Computed values

According to HSE06, P on N's site in beta-Si3N4 (P63/m) (on the N site with 3 Si neighbours at a mean 1.73 Å, net spin 0 μB at charge +2 and 1 μB at charge +1) (remark: one charge is never the lowest (negative U)) has a configuration-coordinate difference ΔQ between the q = +2 and q = +1 equilibrium geometries of 3.82 amu^½ Å and a peak atomic displacement for the +2/+1 charge-state pair of 0.58 Å. At the r²SCAN level, interstitial Fe in alpha-quartz SiO2 (P3221) (net spin 3 μB at charge +1 and 4 μB at charge 0, in a metastable form at charge 0) shows a configuration-coordinate difference ΔQ between the q = +1 and q = 0 equilibrium geometries of 5.19 amu^½ Å and a peak atomic displacement for the +1/0 charge-state pair of 0.55 Å.